Simulation summary

TiGe2O6 (Pnnm) was studied in G₀W₀@r2SCAN, before the exciton, where its calculated G₀W₀ quasiparticle gap (excitonic effects neglected) equals 3.52 eV.
SmMnB2 (Pnma) (spin polarization neglected) was studied in r²SCAN, where its bulk modulus B_0 equals 169 GPa.
Within r2SCAN+U, Li3Ni4Al3O10 (Pm) is found to have a net spin moment of 0.00 μ_B/atom.
Within r²SCAN, Ba2PN3 (Cmcm) is found to have a net spin moment of 0.00 μ_B/atom.
Within r²SCAN, BeV2O4 (Pnma) is found to have a mean atomic volume of 9.3 Å3/atom.
I (Pnma) was studied in r2SCAN+rVV10, where its ρ equals 5.12 g/cm³, its formation energy with respect to competing phases equals -2 meV/atom and its cohesion energy equals 1.46 eV atom⁻¹. Experiment gives I (Cmce) a cohesive energy of 1.11 eV per atom (0 K). Experiment gives I2 (rhombic, Cmce) a density of 4.93 g/cm³.
Within r2SCAN+rVV10, NaTl2Ag3S3 (P63/mmc) is found to have a net spin moment of 0.00 μ_B/atom.
Within r²SCAN, Sr2AlRuO6 (Fm-3m) is found to have a magnetization of 0.00 T and a min(E_non-FM) − E_FM of -83 meV per magnetic atom.
NaLi7 (Fm-3m) was studied in r²SCAN, where its net spin moment equals 0.00 μ_B/atom.
Within GGA-PBE, LiGeSiN3 (Cc) is found to have a mean atomic volume of 10.6 Å3/atom.
Within r2SCAN+rVV10, CsScF4 (P4/mmm) is found to have a mean atomic volume of 18.2 Å3/atom.
LiAlMo4O8 (F-43m) was studied in r2SCAN+U, where its net spin moment equals 0.00 μ_B/atom.
Within r2SCAN+U, Mn19O20 (I222) is found to have a ρ of 4.33 g/cm³ and a formation energy with respect to competing phases of 73 meV/atom.
Na2VBr2Cl2 (Cmmm) was studied in r2SCAN+U, where its maximum on-site magnetic moment equals 2.53 μB, its magnetization equals 0.00 T and its min(E_non-FM) − E_FM equals -3 meV per magnetic atom.
Within r2SCAN+rVV10, Nb2AsTe2 (R-3m) is found to have a ρ of 7.37 g/cm³, a formation energy with respect to competing phases of 26 meV/atom and a cohesion energy of 4.95 eV atom⁻¹.
Within r²SCAN, AgTaO3 (Cmcm) is found to have a r2SCAN-calculated ε_inf of 5.49.
Cs2KAgCl6 (Fm-3m) was studied in r²SCAN, where its ρ equals 3.22 g/cm³, its formation energy with respect to competing phases equals 62 meV/atom and its cohesion energy equals 2.82 eV atom⁻¹.
Within r²SCAN, CsBiO2 (C2/c) is found to have a mean atomic volume of 24.6 Å3/atom.
Within PBEsol+DMFT at 600 K, Ba3CrO5 (I4/mcm) (double counting: following, kelvin: 600) is found to have a proportion of states on the magnetic ions at that gap's poorer edge of 66 %.
SrSn2 (Fd-3m) was studied in GGA-PBE, where its ρ equals 1.91 g/cm³, its formation energy with respect to competing phases equals 352 meV/atom and its cohesion energy equals 2.81 eV atom⁻¹.
Within r2SCAN+rVV10, Ce(HPO3)2 (P-3m1) is found to have a net spin moment of 0.00 μ_B/atom.
Within r²SCAN, CrVF6 (R-3) is found to have a calculated band gap of 1.09 eV.
HgAl2O4 (Pnnm) was studied in DD-r2SCANH with spin-orbit coupling, where its DD-r2SCANH minimum direct gap minus fundamental gap equals 0.00 eV.
Within r²SCAN, LiMg2Ag (Fm-3m) is found to have a ρ of 3.70 g/cm³, a cohesion energy of 2.16 eV atom⁻¹ and a density of states at the Fermi level of 0.32 per eV per atom.
PbSO3 (Pnma) was studied in r2SCAN+rVV10, where its net spin moment equals 0.00 μ_B/atom.
BaZn2BiP (Pnma) was studied in r²SCAN, where its net spin moment equals 0.00 μ_B/atom.
Within GGA-PBEsol, CoIr2Zn (P-6m2) is found to have a maximum on-site magnetic moment of 1.70 μB, a magnetization of 0.00 T, a modulus of the electron spin polarization P(E_F) of 0.0 % and a min(E_non-FM) − E_FM of -40 meV per magnetic atom.
Within r²SCAN, AuCd2 (Fm-3m) is found to have a net spin moment of 0.00 μ_B/atom.
CuHgSeI (P2/m) was studied in HSE06+D3, where its mean atomic volume equals 26.8 Å3/atom.
Within r²SCAN, CsTaB2O6 (Pmn21) is found to have a ρ of 4.90 g/cm³, a formation energy with respect to competing phases of -35 meV/atom and a cohesion energy of 6.60 eV atom⁻¹.
Within r²SCAN, Na6Si2O7 (P1) is found to have a mean atomic volume of 12.7 Å3/atom.
Within GGA-PBE, Zn4N2ICl (P21) is found to have a formation energy of -0.35 eV atom⁻¹.